rev-vdW-DF2 predicts that the reaction TiCpCl2* + AlH(CH3)2Cl* → Ti(CH3)CpCl2* + AlH(CH3)Cl* on Al-terminated γ-TiAl(110) (remark: this method puts whole depositions too far uphill; a bond is so stretched that an adsorbate may be little more than its pieces) has a surface reaction energy ΔE, each adsorbate in its own cell of 0.59 eV.

HSE06 (relaxed in HSE06) gives fluorine substituting for oxygen in amorphous indium gallium zinc oxide (In:Ga:Zn = 2:2:1) (at an O site originally bonded to Ga at 1.93 Å, In at 2.09 Å, Zn at 2.15 Å, In at 2.15 Å, Fermi level at the conduction band minimum, against ½F2 and ½O2) (remark: a learned potential made the glass; not checked against measurements; one site in one model; includes a lasting rearrangement of the glass) a charged-state formation energy (q = -1) of 0.30 eV.

RPBE predicts that Al on Lu's site paired with one Lu vacancy in Al2Lu (space group Fd-3m) (remark: the same calculation in r2SCAN missed its lab check on diffusion in compounds) has a diffusion barrier of 1.19 eV and an E$_{a}$ of diffusion including the defect formation energy, stoichiometric compound at 300 °C of 4.43 eV.

r2SCAN+rVV10 gives a neutral Ge atom on Si's site in clean Si(001)-(2×1) under +3.0% biaxial strain (2.51 nm² cell) an average Ge–host bond length for Ge in the sixth atomic layer of 2.42 angstrom and a mean length of the Ge atom's bonds to the host (in the ninth atomic layer) of 2.42 Å.

HSE06 ΔSCF gives a Hf atom (bonded to 7 O at 2.10 to 2.23 Å; 6.0 Å into the amorphous HfO2 from the interface) in a stack of amorphous HfO2 on amorphous In2O3 (remark: atoms' shifts narrowly missed their lab check; one small model of the interface; the frozen core made Hf's shifts 21% too large in test molecules) a hafnium 4f binding energy minus its average over the interior of the amorphous HfO$_{2}$ layer of -0.07 eV.

DFT-r2SCAN gives an O atom (bonded to 1 In and 3 Zn; to 4 Zn without the defect; 3.84 Å from the defect) at interstitial H (charge +1; as a hydroxyl; nearest metals Zn at 2.5 Å, Zn at 2.5 Å, In at 2.7 Å, Ga at 2.9 Å and Zn at 3.0 Å) in amorphous 1:3:6 indium-gallium-zinc oxide (remark: not checked against measurements; a learned potential made the glass; the structure isn't a minimum in HSE06; without the cell's charged background, about 0.2 eV higher per unit of positive charge; with the core hole its sign may differ) an O 1s XPS binding energy shift (initial-state approximation) referenced to the mean of all O sites in the defect-free film of -0.03 eV and an O 1s binding energy shift without final-state effects, relative to the same atom in the absence of the defect of 0.01 eV.

PBEsol on r2SCAN geometries gives an added Ru atom in a-Al$_{2}$SiO$_{5}$ (charge -1, Fermi level at mid-gap, mean over cells' lowest sites) (remark: not checked against measurements; a learned potential made the glass) a solution energy referenced to bulk Ru of 5.35 eV and a formation energy with μ_Ru set to the energy of an isolated Ru atom of -2.42 eV.

transition-state theory with Eckart tunneling on PBE0-D3(BJ)//ωB97X-D3(BJ) gives the gas-phase protolysis SiH3N(CH3)2 + HI → SiH2IN(CH3)2 + H2 (remark: the same calculation in ωB97M-V missed its lab check on rates) a log10 k at 100 °C (high-pressure limit, k in cm³ molecule⁻¹ s⁻¹) of -26.1, a log10 k at 200 °C (high-pressure limit, k in cm³ molecule⁻¹ s⁻¹) of -23.4, a log10 k at 300 °C (high-pressure limit, k in cm³ molecule⁻¹ s⁻¹) of -21.6 and a log10 k at 400 °C (high-pressure limit, k in cm³ molecule⁻¹ s⁻¹) of -20.4.

optB86b-vdW on r2SCAN geometries predicts that vacancy-mediated Hf diffusion in cubic nickel monoaluminide (NiAl) (space group Pm$\bar{3}$m) (on Al's site, paired with a vacancy of Al) (remark: not checked against measurements) has a solute–vacancy binding enthalpy at 0 K (positive when the pair is bound) of 0.42 eV.

transition-state theory on ωB97M-V//r2SCAN+rVV10 predicts that the reaction O-SiMe3* + HfCl4 → O-HfCl3* + SiMe3Cl (inhibitor's displacement; following O-H* + SiMe3(NMe2) → O-SiMe3* + HNMe2; the grafted Si is bonded to one O of the surface) on α-cristobalite SiO$_{2}$(101) surface with a single-silanol density of 4.9 nm⁻² (1.63 nm² cell) (remark: not checked against measurements) has a log₁₀ of the first-order rate constant for reaction from the adsorbed state, in s⁻¹, at 400 °C of -2.5.

DFT-r2SCAN gives a Ga atom (neighbours O at 1.86, 1.87, 1.88 and 1.90 Å; nearest metal Ga at 2.90 Å; 2.06 Å from the defect) at an O vacancy (charge +1; the missing O was bonded to 3 Ga; nearest metals Ga at 1.9 Å, Ga at 2.1 Å, Ga at 2.2 Å, Zn at 2.9 Å and Ga at 3.0 Å) in Ga-Zn-O in the amorphous phase (Ga:Zn at. ratio 5:1) (remark: not checked against measurements; a learned potential made the glass; it may ionize in a larger cell; this method's Ga and In couplings were 30 to 70% too small in two measured radicals; the isotropic part lacks core polarization; this form is never the stable one in HSE06) an isotropic hyperfine parameter for ⁶⁹Ga of 241 MHz, a smallest-magnitude ⁶⁹Ga A-tensor principal value of 232 MHz, a gallium-69 principal hyperfine parameter A of intermediate magnitude of 235 MHz and a largest-magnitude principal value of the ⁶⁹Ga hyperfine tensor of 258 MHz.

HSE06-D3(BJ)//r2SCAN+rVV10 gives the etch step (*Ge)2GeF2 + HF(g) → (*Ge)GeF3 + *GeH (HF breaking the Ge-Ge back bond; once the site has reacted with 1 HF) on Ge(100)-(2×1):H with one H per dimer atom (1.28 nm² cell) (remark: not checked against measurements) a binding energy of the reactant to the surface (negative if bound) of -0.41 eV and a product energy relative to the separated reactants of 0.06 eV.

RPBE on rescaled r2SCAN geometries gives tetragonal copper dialuminide (CuAl$_{2}$) (space group I4/mcm) (remark: not checked against measurements) a bulk Sharvin conductance per unit area in the [100] direction at 300 K of 0.943 ×10¹⁵ S/m².

ωB97M-V//ωB97X-D3(BJ) gives the gas-phase dissociation Mg(iPr-amd)2⁺ → Mg(iPr-amd) + iPr-amd⁺ (rearranged) (iPr-amd: N,N'-diisopropylacetamidinato) (remark: not checked against measurements) a ΔE$_{diss}$(0 K) of 3.39 eV.

scalar-relativistic r2SCAN predicts that the Sn–Os pair (neutral atoms, isolated) (lowest electronic state found, head-on collision, by centre-of-mass energy) (remark: not checked against measurements; lacks spin-orbit coupling, which matters here) has a minimum interatomic separation R$_{min}$ in a collision at 1 eV of 1.946 angstrom, a minimum interatomic separation R$_{min}$ in a collision at 3 eV of 1.880 angstrom, a minimum interatomic separation R$_{min}$ in a collision at 10 eV of 1.731 angstrom, a minimum interatomic separation R$_{min}$ in a collision at 30 eV of 1.520 angstrom and a minimum interatomic separation R$_{min}$ in a collision at 100 eV of 1.245 angstrom.

DFT-PBEsol gives Mo self-diffusion along the coincidence interface of Mo(110) with N-terminated wurtzite AlN(000-1) (matched at 6:5 surface cells, rotated by 19.5°, AlN strained by 1.4% and -0.6%) (remark: the same calculation in r2SCAN missed its lab check; an idealized interface) a vacancy formation energy E$_{v}$^f (Mo) of 0.78 eV and an energy required to form a Mo self-interstitial of 4.88 eV.